Formula; System; Functional; Remark; Result
reaction MoO(PhMe)* → MoO* + PhMe* on Mo(110); -; harmonic transition-state theory on r2SCAN+rVV10//rev-vdW-DF2; "the same calculation in rev-vdW-DF2 missed its lab check on barriers; the saddle has no imaginary mode on a rigid slab"; "log10 of the rate constant of the forward reaction in s⁻¹ at 200 °C 2.3; log10 of the rate constant of the forward reaction in s⁻¹ at 300 °C 4.1; log10 of the rate constant of the forward reaction in s⁻¹ at 400 °C 5.4; log10 of the backward rate constant in site⁻¹ s⁻¹ at 300 °C and unit coverages 6.7"
polar orthorhombic (Pca21) ZrO2 with Lu on 6.25% of the cation sites and Ta on 6.25% of the cation sites; zero external stress, single Zr28Lu2Ta2O64 SQS cell, concerted ferroelectric switching via tetragonal geometry; HSE06 on r2SCAN+rVV10 geometries; -; calculated band gap (at the transition state) 5.44 eV
ion-pair production in the gas phase (e + CF3NO → NO⁺ + CF3⁻ + e); parent molecule: trifluoronitrosomethane; B2GP-PLYP-D3(BJ)//ωB97X-D3(BJ); not checked against measurements; 0 K thermochemical limit for the reaction 9.19 eV
BPSG oxide with atomic ratios B/Si = 3/14 and P/Si = 2/14 (simulation cell Si28B6P4O75); reaction P-O + H2 → P-H + H-O of one molecule with one P-O bond, at one 1.56 Å bond picked as typical, with the attacked P bonded to 4 O, and the leaving O to 1 P and 1 Si at an angle of 147° to the bond, before the molecule comes; r2SCAN+rVV10; the glass is a bond-switching model; "attacked-P Bader charge 3.77 e; Bader charge on the leaving O atom -1.61 e"
interstitial H2 molecule in 4:1:1 amorphous In-Ga-Zn oxide (ratio In:Ga:Zn); mean over sites beside voids; HSE06 + transition-state theory with r2SCAN prefactors; "a learned potential made the glass; not checked against measurements"; "log10(Γ/s⁻¹) of the minimum-barrier H2 → H(metal) + hydroxyl transition, q = 0, T = 100 °C 6.2; log10(Γ/s⁻¹) of the minimum-barrier H2 → H(metal) + hydroxyl transition, q = 0, T = 250 °C 7.9; log10(Γ/s⁻¹) of the minimum-barrier H2 → H(metal) + hydroxyl transition, q = 0, T = 400 °C 8.8"
Si(001)-(2×1):H surface with SB steps of the rebonded type, bare only at the reaction site; reaction Sb(CH3)3(g) → Sb(CH3)2* + CH3* (dissociative adsorption) at two neighbouring rebonded atoms at a step's foot (bare Si and bare Si), 4.73 nm² surface cell; transition-state theory on rev-vdW-DF2//r2SCAN+rVV10; r2SCAN+rVV10 missed its lab check on barriers; "common logarithm of the barrier-crossing frequency per free site, in s⁻¹, from the gas at 1 Torr and 400 °C 2.4; common logarithm of the barrier-crossing frequency per free site, in s⁻¹, from the gas at 1 Torr and 600 °C 2.1; common logarithm of the barrier-crossing frequency per free site, in s⁻¹, from the gas at 1 Torr and 800 °C 2.0; common logarithm of the barrier-crossing frequency per free site, in s⁻¹, from the gas at 1 Torr and 1000 °C 1.9; log10(k/s⁻¹) from the adsorbed state at 400 °C 3.6; log10(k/s⁻¹) from the adsorbed state at 600 °C 5.6"
wurtzite GaN with Mg on 18.8% of the cation sites and compensating vacancies on 6.25% of the N sites; stress-free, one quasi-random Ga39Mg9N45 cell; r2SCAN+rVV10; this method missed its lab check; "ordinary component of the high-frequency dielectric tensor, E ⊥ c 5.78; ε∞ parallel to c 5.88"
a free-standing (112) film of 8 cation layers cut from tetragonal (P42/nmc) ZrO2; indexed on a 3.6 × 3.6 × 5.2 Å cell, at +3% biaxial strain, bare; HSE06 on r2SCAN+rVV10 geometries; not checked against measurements; E_bulk(parent crystal, same strain) − E_bulk(monoclinic P21/c, unstrained) 143.7 meV per cation
sixth transition state in the aqueous cleavage of the Si-N bond of Si(NHSiH3)2(OH)-NHSiH3 (a cluster model of silicon nitride) by water (helped by H3PO4); "3 further explicit waters, etchant at 1 mol/L, associative path; at this point: Si-N breaks"; B3LYP-D4/C-PCM; -; "Si–N distance to the leaving group 2.506 Å; magnitude of the imaginary frequency ν‡ 146 cm-1"
hydroxylated α-Al2O3(0001) surface with 15.3 bridging OH groups per nm²; ordered monolayer of the silanetriol C4H12O3Si (O-H* + R-Si(OH)3 → O-Si(OH)2R* + H2O, R = butyl); optB88-vdW on rev-vdW-DF2 geometries; "not checked against measurements; the silanes aren't cross-linked; a small difference, which magnifies errors"; reaction energy per additional molecule as coverage goes from 3.41 to 5.11 nm⁻² (negative if favourable) 0.4 eV
H interstitial in low-density amorphous InGaZnO4 (5.24 g/cm³); mean over 5 sites with 1 In around the site, Fermi level at the conduction band minimum, against ½H2; hybrid DFT (HSE06); "a learned potential made the glass; not checked against measurements"; ΔEf for q = -1, considering only hydridic H for q = -1 0.70 eV
2H-WS2 (space group P63/mmc) with Nb replacing 2% of the W atoms (3.7×10²⁰ cm⁻³); periodically doped bulk layered solid, neutral dopants, cell held at the pristine r2SCAN+rVV10 size and shape, no spin-orbit interaction; LAK on r2SCAN+rVV10 geometries; not checked against measurements; Fermi energy below the valence band edge for jellium doping of the pure host to the same hole density 0.277 eV
Ru(0001), with a quarter layer of O in hcp hollows (2×2); reaction Ru(EtCp)2 → C14H17Ru* + H* (dissociative adsorption), 1.01 nm² cell; transition-state theory on rev-vdW-DF2//r2SCAN+rVV10; r2SCAN+rVV10 missed its lab check on barriers; "log10(k/s⁻¹) from the adsorbed state at 100 °C 0.9; log10(k/s⁻¹) from the adsorbed state at 200 °C 3.3; log10(k/s⁻¹) from the adsorbed state at 300 °C 4.9; log10(k/s⁻¹) from the adsorbed state at 400 °C 6.0"
Si_W substitutional defect at the coincidence-site interface of tetragonal-phase WSi2(110) and N-terminated TiN(111); Γ = 1/0.71 nm⁻² (antisite atoms), 4:9 surface-cell registry, azimuthal rotation 0.2°, TiN strained 1.2% and 0.4%; RPBE; "the same calculation in r2SCAN missed its lab check; an idealized interface, with no sites tried inside the TiN"; Rice–Wang cohesion change ΔW_sep per antisite atom on the WSi2 fracture surface (negative means embrittling, positive means strengthening) -2.15 eV
gas-phase reaction HfI4 → HfI3 + I; -; r2SCAN+rVV10//PBE0-D3(BJ); not checked against measurements; heat of reaction, ΔH, at 298 K 353.2 kJ/mol
a-InGaZnO (In:Ga:Zn = 1:2:1); "In atom (bonded to 6 O; 3.28 Å from the defect) at an O vacancy holding one H (charge -1; as H on metal; the missing O was bonded to 1 In, 2 Ga and 1 Zn; nearest metals Ga at 1.8 Å, In at 2.0 Å, In at 2.2 Å, Zn at 2.5 Å and In at 3.2 Å)"; HSE06 on r2SCAN geometries; "such values missed their lab check, which had only other elements; a learned potential made the glass; the structure isn't a minimum in HSE06; metals trap two of the electrons, and in HSE06 such forms are almost never as stable as charge +1"; ¹¹⁵In quadrupole coupling C_Q (eQV_zz/h) -290 MHz
gas-phase dissociative ionization e⁻ + SiBr(NMe2)2 → SiBr(NMe2) + NMe2⁺ + 2 e⁻; -; r2SCAN-D4//ωB97X-D3(BJ); "not checked against measurements; a ground state's spin is unsure; the ion is taken intact, though it has a lower isomer"; 0 K thermochemical limit for the reaction 10.59 eV
isolated Mn⁰–Ni⁰ atom pair; ΔE = E_pair − ΣE_atom, lowest electronic state identified; scalar-relativistic ωB97M-V; not checked against measurements; energy relative to the separated atoms at R = 2 Å -0.122 eV
product complex of the gas-phase ligand exchange Ir(acac)(cod) + BH3 → IrH(cod) + BH2OC(CH3)(CHC(CH3)(O)); "singlet; acac: acetylacetonate, cod: 1,5-cyclooctadiene"; PBE0-D3(BJ)//ωB97X-D3(BJ); not checked against measurements; H − H(separated reactants) at 298 K -160.8 kJ/mol
amorphous Si3N4 film surface with NH2 and NH site densities of 4.3 and 4.3 nm⁻², respectively; "reaction ZrCp(NMe2)3 → ZrC11H23N3* (in which the surface's N-Si bond parts; ZrCp(NMe2)3 = (cyclopentadienyl)tris(dimethylamido)zirconium), 1.16 nm² slab cell, gas phase at 10 Pa"; transition-state theory on ωB97M-V//r2SCAN+rVV10; "r2SCAN+rVV10 missed its lab check on sticking probabilities; its edge-sharing tetrahedra may be unusually reactive; one patch of a glass that a learned potential made; other bonds change too; the slab has a lower form; with estimated vibrations"; "log10 of the net rate per site in s⁻¹ at 150 °C, ignoring competing reactions -9.5; log10 of the net rate per site in s⁻¹ at 250 °C, ignoring competing reactions -8.5; log10 of the net rate per site in s⁻¹ at 350 °C, ignoring competing reactions -7.8; log10 of the net rate per site in s⁻¹ at 450 °C, ignoring competing reactions -7.3"
Cu2O(100) with bridging OH at an areal density of 5.6/nm², standing in for copper's native oxide; "tricarbonyl(trimethylenemethane)ruthenium adsorbed on a full inhibitor layer of bis(dimethylamino)dimethylsilane (bound by SiMe2(NMe2)2 + H* → SiC4H12N* + C2H7N; 1.4 per nm²), less one molecule per cell,, 1.43 nm² supercell"; HSE06-D3(BJ)//r2SCAN+rVV10; not checked against measurements; energy change on adsorption of the intact molecule (negative if bound) -0.78 eV
gas-phase abstraction pathway from TiF4 + CH3 to TiF3 + CH3F; -; transition-state theory with Eckart tunneling on r2SCAN-D4//ωB97X-D3(BJ); not checked against measurements; "log10 k_HPL at 100 °C (k in cm³/molecule/s) -27.2; log10 k_HPL at 200 °C (k in cm³/molecule/s) -23.4; log10 k_HPL at 300 °C (k in cm³/molecule/s) -21.2; log10 k_HPL at 400 °C (k in cm³/molecule/s) -19.7"
interstitial F at the coincidence interface of tetragonal WSi2(110) with Si-terminated 3C-SiC(111); one solute atom per 0.71 nm², matched at 4:9 surface cells, rotated by 0.2°, SiC strained by -1.7% and -2.5%; RPBE; "not checked against measurements; an idealized interface, with no sites tried inside the SiC"; most negative segregation energy from an interstitial site in bulk WSi2 (negative if segregation is favoured) -4.38 eV
Pca2₁ Hf0.5Zr0.5O2 with 3.12% Cd on cation sites, compensated by vacancies on 1.56% of O sites; zero external stress, random alloy modelled by one Zr16Hf15CdO63 SQS; DFT (r2SCAN); not checked against measurements; "unit-cell parameter a 5.267 Å; cell length b 5.053 Å; c-axis length 5.097 Å"